Computed values

Crystal & Symmetry & Case & Method & Remark & Result \\
\hline
W$_3$HfMgO$_{12}$ & P2$_1$3 & - & r2SCAN & with most of the surface rearranged & equilibrium crystal shape (ECS) flatness 1; degree of elongation of the equilibrium particle shape 1; sphericity (Wulff construction) 0.95 \\
Zn$_2$Cu$_6$Os$_6$Ru$_3$NiH$_2$ & P3m1 & - & r2SCAN & - & equilibrium crystal shape (ECS) flatness 3.63; Wulff area ratio A$_{hkl}$/A$_{total}$ for the dominant form 66 %; Wulff-shape surface energy Σγ_hkl A$_{hkl}$/ΣA_hkl 1.15 J/m2; formation energy E$_f$ of 5 nm NPs 0.175 eV/atom; sphericity (Wulff construction) 0.68 \\
Al$_6$TlZr$_6$C$_9$Sb$_2$ & P-3m1 & - & r2SCAN+rVV10 & - & equilibrium crystal shape (ECS) flatness 5.02; Wulff area ratio A$_{hkl}$/A$_{total}$ for the dominant form 73 %; Wulff-shape surface energy Σγ_hkl A$_{hkl}$/ΣA_hkl 0.86 J/m2; formation energy E$_f$ of 5 nm NPs -0.423 eV/atom \\
YB$_3$O$_6$ & P2$_1$ & - & r2SCAN & - & equilibrium crystal shape (ECS) flatness 1.15; Wulff area ratio A$_{hkl}$/A$_{total}$ for the dominant form 29 %; Wulff-shape surface energy Σγ_hkl A$_{hkl}$/ΣA_hkl 1.10 J/m2 \\
wadeite-type HfK$_2$Si$_3$O$_9$ & - & - & PBEsol & - & equilibrium crystal shape (ECS) flatness 1 \\
Li2Ta7C6N2 & P-3m1 & - & r2SCAN & - & equilibrium crystal shape (ECS) flatness 4.65; Wulff area ratio A$_{hkl}$/A$_{total}$ for the dominant form 70 %; Wulff-shape surface energy Σγ_hkl A$_{hkl}$/ΣA_hkl 0.85 J/m2; formation energy E$_f$ of 5 nm NPs -0.665 eV/atom; sphericity (Wulff construction) 0.61 \\
ZnHg$_2$S$_3$ & Cmc2$_1$ & - & r2SCAN+rVV10 & - & equilibrium crystal shape (ECS) flatness 1.1; Wulff area ratio A$_{hkl}$/A$_{total}$ for the dominant form 25 %; Wulff-shape surface energy Σγ_hkl A$_{hkl}$/ΣA_hkl 0.46 J/m2; formation energy E$_f$ of 5 nm NPs -0.366 eV/atom \\
Nb$_{12}$Ta$_6$LiC$_{15}$S$_6$ & P-31m & - & r2SCAN & - & equilibrium crystal shape (ECS) flatness 6.45; formation energy E$_f$ of 5 nm NPs -0.740 eV/atom; sphericity (Wulff construction) 0.53 \\
Al$_{13}$Ta$_2$Hf$_2$NaSi & P4/nmm & - & r2SCAN & - & equilibrium crystal shape (ECS) flatness 6.1; Wulff area ratio A$_{hkl}$/A$_{total}$ for the dominant form 77 %; Wulff-shape surface energy Σγ_hkl A$_{hkl}$/ΣA_hkl 0.58 J/m2; formation energy E$_f$ of 5 nm NPs -0.222 eV/atom; sphericity (Wulff construction) 0.56 \\
AlCdSbSe & R3m & - & r2SCAN+rVV10 & - & equilibrium crystal shape (ECS) flatness 1; Wulff-shape surface energy Σγ_hkl A$_{hkl}$/ΣA_hkl 0.61 J/m2 \\
Ga$_{25}$K$_9$As$_{20}$ & P-43m & - & r2SCAN+rVV10 & with most of the surface rearranged & equilibrium crystal shape (ECS) flatness 1; degree of elongation of the equilibrium particle shape 1; formation energy E$_f$ of 5 nm NPs -0.310 eV/atom \\
Bi$_5$ZnTi$_2$Cs & Cmmm & - & r2SCAN+rVV10 & - & equilibrium crystal shape (ECS) flatness 1.97; degree of elongation of the equilibrium particle shape 1.03 \\
Ru$_3$Sr$_2$O$_{12}$ & I4$_1$/a & - & r2SCAN & with most of the surface rearranged & equilibrium crystal shape (ECS) flatness 1; degree of elongation of the equilibrium particle shape 1.06; formation energy E$_f$ of 5 nm NPs -1.429 eV/atom \\
B$_3$AsO$_6$ & P2$_1$2$_1$2$_1$ & - & r2SCAN & with most of the surface rearranged & equilibrium crystal shape (ECS) flatness 1.28; degree of elongation of the equilibrium particle shape 1.13 \\
Zn$_4$CuLaSr$_3$Na$_2$Si$_5$ & R3m & - & r2SCAN+rVV10 & - & equilibrium crystal shape (ECS) flatness 4.9; Wulff area ratio A$_{hkl}$/A$_{total}$ for the dominant form 70 %; Wulff-shape surface energy Σγ_hkl A$_{hkl}$/ΣA_hkl 0.49 J/m2; formation energy E$_f$ of 5 nm NPs -0.301 eV/atom; sphericity (Wulff construction) 0.63 \\
AgZnSiO2(BO3) & P65 & - & r2SCAN & - & equilibrium crystal shape (ECS) flatness 1 \\
SnGe$_2$S$_5$ & I4$_1$md & - & r2SCAN+rVV10 & - & equilibrium crystal shape (ECS) flatness 1 \\
RbYP4O12 & P21/c & - & r2SCAN & - & equilibrium crystal shape (ECS) flatness 1.65; Wulff area ratio A$_{hkl}$/A$_{total}$ for the dominant form 40 %; Wulff-shape surface energy Σγ_hkl A$_{hkl}$/ΣA_hkl 0.57 J/m2; formation energy E$_f$ of 5 nm NPs -2.602 eV/atom \\
Mg$_2$CaSr$_3$Ba$_2$Si$_4$O$_{16}$ & P3m1 & - & r2SCAN+rVV10 & - & equilibrium crystal shape (ECS) flatness 1; Wulff-shape surface energy Σγ_hkl A$_{hkl}$/ΣA_hkl 1.33 J/m2 \\
Hf9ZrInGa3C6Sb & P3m1 & - & r2SCAN & - & equilibrium crystal shape (ECS) flatness 5.25; Wulff area ratio A$_{hkl}$/A$_{total}$ for the dominant form 74 %; Wulff-shape surface energy Σγ_hkl A$_{hkl}$/ΣA_hkl 0.70 J/m2; formation energy E$_f$ of 5 nm NPs -0.711 eV/atom; sphericity (Wulff construction) 0.59 \\
Zr$_4$Si$_4$As$_2$SeS & P4mm & - & r2SCAN & - & equilibrium crystal shape (ECS) flatness 2.94; Wulff area ratio A$_{hkl}$/A$_{total}$ for the dominant form 60 %; Wulff-shape surface energy Σγ_hkl A$_{hkl}$/ΣA_hkl 0.75 J/m2; formation energy E$_f$ of 5 nm NPs -0.889 eV/atom; sphericity (Wulff construction) 0.73 \\
Cs$_3$KLi$_2$P$_2$O$_8$ & P1 & - & r2SCAN & with most of the surface rearranged & equilibrium crystal shape (ECS) flatness 1.14; Wulff area ratio A$_{hkl}$/A$_{total}$ for the dominant form 25 %; sphericity (Wulff construction) 0.87 \\
La5Cu3GaSi4BrF & R3m & - & r2SCAN+rVV10 & - & equilibrium crystal shape (ECS) flatness 3.21; Wulff area ratio A$_{hkl}$/A$_{total}$ for the dominant form 64 %; Wulff-shape surface energy Σγ_hkl A$_{hkl}$/ΣA_hkl 0.68 J/m2; formation energy E$_f$ of 5 nm NPs -1.027 eV/atom \\
Ag2HgSnTe4 & P-42m & face: (1 0 0) & r2SCAN+rVV10 & with most of the surface rearranged & equilibrium crystal shape (ECS) flatness 1.22; degree of elongation of the equilibrium particle shape 1; formation energy E$_f$ of 5 nm NPs -0.034 eV/atom; contribution of {100} to the surface area of the equilibrium crystal shape (ECS) 0.0 % \\
Zn$_4$Co$_4$La$_7$LiNaB$_4$ & I4mm & - & r2SCAN+rVV10 & - & equilibrium crystal shape (ECS) flatness 2.48; Wulff area ratio A$_{hkl}$/A$_{total}$ for the dominant form 55 %; Wulff-shape surface energy Σγ_hkl A$_{hkl}$/ΣA_hkl 0.85 J/m2; formation energy E$_f$ of 5 nm NPs -0.151 eV/atom; sphericity (Wulff construction) 0.78 \\
Sn$_7$PbTe$_8$ & R3m & - & r2SCAN+rVV10 & - & equilibrium crystal shape (ECS) flatness 1.01 \\
V$_2$Zn$_3$O$_8$ & P2$_1$/c & - & r2SCAN+U & - & equilibrium crystal shape (ECS) flatness 1.04; Wulff area ratio A$_{hkl}$/A$_{total}$ for the dominant form 53 %; Wulff-shape surface energy Σγ_hkl A$_{hkl}$/ΣA_hkl 0.60 J/m2 \\
Al$_8$Os$_8$Ru$_8$Ti$_6$CsAs$_2$ & P4/mmm & - & r2SCAN & - & equilibrium crystal shape (ECS) flatness 7.08; formation energy E$_f$ of 5 nm NPs -0.459 eV/atom \\
AlIn$_2$K$_2$CsSe$_6$ & I4cm & - & r2SCAN+rVV10 & - & equilibrium crystal shape (ECS) flatness 1; Wulff-shape surface energy Σγ_hkl A$_{hkl}$/ΣA_hkl 0.36 J/m2 \\
ZnSe & P-3m1 & - & r2SCAN & - & equilibrium crystal shape (ECS) flatness 1; degree of elongation of the equilibrium particle shape 2.74 \\
NbTi$_{17}$Ba$_5$CsSb$_{24}$ & Fmm2 & - & r2SCAN+rVV10 & - & equilibrium crystal shape (ECS) flatness 4.62; formation energy E$_f$ of 5 nm NPs -0.605 eV/atom \\
RbAsSeS5 & Pmn21 & - & r2SCAN+rVV10 & - & equilibrium crystal shape (ECS) flatness 1.08 \\